First-principles data

Task: estimate the HSE06 on r2SCAN geometries result for an In atom (neighbours O at 2.14, 2.15, 2.16, 2.22 and 2.23 Å; nearest metal Ga at 3.00 Å; 4.3 Å from the defect) at an O vacancy (charge +1; the missing O was bonded to 1 In and 2 Ga; nearest metals In at 1.2 Å, Ga at 2.6 Å, Ga at 3.1 Å, Ga at 3.3 Å and Zn at 3.4 Å) in non-crystalline In–Ga–Zn oxide with [In]:[Ga]:[Zn] = 1:4:1 (remark: a learned potential made the glass; this form is never the stable one in HSE06).
Answer: spin-up minus spin-down s-electron count in the atomic PAW sphere 0.002 electrons, α minus β p-electron population in the atom's PAW sphere 0.000 electrons and d spin density integrated over the atom's PAW sphere 0.000 electrons

Q: What does r2SCAN give for an H atom (neighbours Zn at 1.72 Å (which has 4 O); nearest O at 2.29 and 2.31 Å) with the most spin in its sphere at interstitial H (charge 0; as H on metal; nearest metals Zn at 1.7 Å, Ga at 2.3 Å, Ga at 2.6 Å, Ga at 2.9 Å and Ga at 3.0 Å) in non-crystalline In–Ga–Zn oxide with [In]:[Ga]:[Zn] = 1:2:1 (remark: a learned potential made the glass; this form is never the stable one in HSE06)?
A: The spin-up minus spin-down s-electron count in the atomic PAW sphere is 0.264 electrons.

Q: What does LAK on r2SCAN geometries give for a Ga atom (neighbours O at 1.84, 1.86, 1.86 and 1.86 Å; nearest metal Ga at 2.75 Å; 4.21 Å from the defect) at an O vacancy holding one H (charge 0; as H on metal; the missing O was bonded to 3 Ga; nearest metals Ga at 1.6 Å, Ga at 1.7 Å, Ga at 1.9 Å, Zn at 3.2 Å and Ga at 3.3 Å) in amorphous Ga-Zn-O with Ga:Zn = 5:1 (remark: a learned potential made the glass; this form is never the stable one in HSE06)?
A: The spin-up minus spin-down s-electron count in the atomic PAW sphere is 0.003 electrons, the α minus β p-electron population in the atom's PAW sphere is 0.003 electrons and the d spin density integrated over the atom's PAW sphere is 0.000 electrons.

Q: What does r2SCAN give for a Ga atom (neighbours O at 1.87, 1.88, 1.89 and 2.28 Å; H at 1.69 Å; nearest metal Ga at 2.83 Å; 1.69 Å from the defect) at an O vacancy holding one H (charge 0; as H on metal; the missing O was bonded to 3 Ga; nearest metals Ga at 1.7 Å, Ga at 2.0 Å, Ga at 2.2 Å, Ga at 3.0 Å and Ga at 3.4 Å) in Ga2O3 in the amorphous state (remark: a learned potential made the glass; this form is never the stable one in HSE06)?
A: The spin-up minus spin-down s-electron count in the atomic PAW sphere is 0.039 electrons, the α minus β p-electron population in the atom's PAW sphere is 0.038 electrons and the d spin density integrated over the atom's PAW sphere is 0.009 electrons.

Q: What does LAK on r2SCAN geometries give for an In atom (neighbours O at 2.02, 2.06, 2.09 and 2.10 Å; nearest metal In at 3.08 Å; 2.66 Å from the defect) at an O vacancy (charge +1; the missing O was bonded to 1 In and 2 Zn; nearest metals Zn at 1.9 Å, Zn at 2.0 Å, In at 2.7 Å, Ga at 3.6 Å and Zn at 3.6 Å) in amorphous InGaZnO4 (cooled at 270 K/ps) (remark: a learned potential made the glass; this form is never the stable one in HSE06)?
A: The spin-up minus spin-down s-electron count in the atomic PAW sphere is 0.001 electrons, the α minus β p-electron population in the atom's PAW sphere is 0.000 electrons and the d spin density integrated over the atom's PAW sphere is 0.001 electrons.

Q: What does r2SCAN give for an O atom (neighbours In at 2.12 Å (which has 5 O), In at 2.13 Å (5 O), In at 2.17 Å (5 O); 2.41 Å from the defect) at an O vacancy (charge +1; the missing O was bonded to 3 In and 1 Zn; nearest metals Zn at 1.9 Å, In at 2.1 Å, In at 2.2 Å, In at 2.8 Å and Zn at 3.0 Å) in non-crystalline In–Ga–Zn oxide with [In]:[Ga]:[Zn] = 5:1:3 (remark: a learned potential made the glass; it may ionize in a larger cell; this form is never the stable one in HSE06)?
A: The spin-up minus spin-down s-electron count in the atomic PAW sphere is 0.007 electrons and the α minus β p-electron population in the atom's PAW sphere is 0.033 electrons.

Task: estimate the r2SCAN result for an H atom (neighbours Ga at 1.58 Å (which has 3 O), Zn at 1.92 Å (3 O); nearest O at 2.53 and 2.62 Å) at an O vacancy holding one H (charge 0; as H on metal; the missing O was bonded to 2 Ga and 1 Zn; nearest metals Ga at 1.9 Å, Ga at 2.0 Å, Zn at 2.1 Å, Ga at 2.6 Å and Zn at 3.1 Å) in amorphous Ga-Zn-O with Ga:Zn = 2:1 (remark: a learned potential made the glass; this form is never the stable one in HSE06).
Answer: spin-up minus spin-down s-electron count in the atomic PAW sphere 0.002 electrons

Task: estimate the r2SCAN result for an In atom (neighbours O at 2.04, 2.13, 2.14, 2.17 and 2.33 Å; nearest metal Ga at 3.22 Å; 5.02 Å from the defect) at an O vacancy (charge +1; the missing O was bonded to 1 In and 2 Ga; nearest metals Ga at 1.7 Å, Ga at 1.9 Å, In at 2.6 Å, Ga at 3.1 Å and Zn at 3.4 Å) in non-crystalline In–Ga–Zn oxide with [In]:[Ga]:[Zn] = 2:1:2 (remark: a learned potential made the glass; this form is never the stable one in HSE06).
Answer: spin-up minus spin-down s-electron count in the atomic PAW sphere 0.002 electrons, α minus β p-electron population in the atom's PAW sphere 0.003 electrons and d spin density integrated over the atom's PAW sphere 0.001 electrons